crystal  space group  case  functional  remark  initial-state C 1s BE shift vs. pristine bulk (one atom, 1.1 Å from defect center) [eV]  initial-state C 1s BE shift vs. pristine bulk (one atom, 1.4 Å from defect center) [eV]  initial-state C 1s BE shift vs. pristine bulk (one atom, 2.2 Å from defect center) [eV]  initial-state C 1s BE shift vs. pristine bulk (one atom, 2.5 Å from defect center) [eV]  initial-state C 1s BE shift vs. pristine bulk (one atom, 2.6 Å from defect center) [eV]  initial-state C 1s BE shift vs. pristine bulk (one atom, 3.1 Å from defect center) [eV]
4H-SiC  P6_3mc, hexagonal  substitutional Ga on the Si site paired with interstitial C (Ga_Si–C_i), 4H host, complex of charge -1 spanning the Si site (4 C atoms 1.88–1.89 Å away) and the C site (4 Si atoms 1.88–1.90 Å away)  DFT-r2SCAN  such values missed their lab check  -0.40  -0.36  -0.60  -0.56  -0.63  -0.61